First-principles data

1. 3C-carborundum, arsenic-for-silicon substitution (As_Si), defect charge of +1: DFT-PBEsol distance from As to C (the 4 nearest C) 1.93 Å, stretching force constant between As and C (the 4 nearest C) 10.7 eV/Å²
2. C (Fd-3m), As on C's site, charge +1: DFT-PBEsol (remark: from a small supercell, whose images affect the defect strongly) distance from As to C (the 4 nearest C) 1.77 Å, stretching force constant between As and C (the 4 nearest C) 29.8 eV/Å²